DFT results

| crystal | symmetry | method | result |
|---|---|---|---|
| WH2Br6 | C2/c | r²SCAN+U+rVV10 shifted to the HSE06 gap | theoretical onset above band gap 0.60 eV; onset of direct absorption at 10 per μm 2.40 eV; direct absorption at 589 nm 1.8 per μm; efficiency of an ideal solar cell 0.5 μm thick by direct absorption 18.7 % |
| Sr3Rh7Cu2 | R-3m | r²SCAN | plasma frequency 3.49 eV; rms Fermi velocity 3.43 ×10⁵ m/s; resistivity times mean free path 14.6 ×10⁻¹⁶ Ω m²; lowest plasma frequency 2.61 eV; highest plasma frequency 3.85 eV; resistivity times mean free path along best axis 12.4 ×10⁻¹⁶ Ω m² |
| Sc5NiCu4 | P4/mmm | r²SCAN | nearest neighbours (Sc–Ni) 2.74 Å; nearest neighbours (Sc–Cu) 2.79 Å |
| Y2FeNi3P4 | P-4m2 | r²SCAN | states at the Fermi level per eV per atom of its element (Y 4d) 0.53; states at the Fermi level per eV per atom of its element (Fe 3d) 1.33; states at the Fermi level per eV per atom of its element (Ni 3d) 0.34; states at the Fermi level per eV per atom of its element (P 3p) 0.19 |
| Ag3AsS4 | Pmn21 | r²SCAN | electrons per atom (filled shells, Ag 4d) 9.8; band centre from the valence band top (filled shells, Ag 4d) -3.18 eV; electrons per atom (filled shells, As 4s) 1.4; band centre from the valence band top (filled shells, As 4s) -13.32 eV; electrons per atom (filled shells, As 4p) 2.7; electrons per atom (filled shells, S 3p) 4.7 |
| Pd2Pt3Zn | Fddd | r²SCAN | mean interband ε2 from 800 to 2500 nm 75 |
| KCeAgS3 | Cmcm | r²SCAN+rVV10 | field gradient Vzz (Ce) -7.66 ×10²¹ V/m²; field gradient's asymmetry (Ce) 0.99 |
| CeNi9Si4 | I4/mcm | r²SCAN | largest spin moment within a sphere 0.75 μB |
| ordered Ga0.5Al0.5CrO3 | R3 | r²SCAN+U | volume 9.4 Å³/atom |
| Zr3GaC | Cmcm | r²SCAN | nearest neighbours (Zr–C) 2.30 Å; nearest neighbours (Zr–Ga) 2.85 Å |
| Mg3In3Sn2 | Pmmm | r²SCAN | nearest neighbours (In–In) 3.15 Å; nearest neighbours (Mg–In) 3.15 Å; nearest neighbours (Mg–Sn) 3.16 Å |
| Sn2AsS | R-3m | r²SCAN | wavelength (dip in reflectance) 420 nm; reflectance (dip in reflectance) 63 % |
| Ga2VCl8 | C2/c | r²SCAN+U+rVV10 | mean Bader basin volume (Ga) 10.9 Å³; mean Bader basin volume (V) 11.4 Å³; mean Bader basin volume (Cl) 30.3 Å³ |
| Sc6Ni2Cu | Immm | r²SCAN | interband ε2 (3 eV) 11; interband ε2 (5 eV) 5.6 |
| Pd2PtGa2 | Cmc21 | r²SCAN | interband ε2 (3 eV) 12; interband ε2 (5 eV) 7.5 |
| HfZrMoAu | P4mm | r²SCAN | unscreened plasma energy of free electrons 4.77 eV; lowest plasmon 13.39 eV; sunlight absorbed by an opaque piece 43 %; daylight through a 10 nm film 23 %; width of hyperbolic range 0.00 eV; mean interband ε2 from 800 to 2500 nm 33 |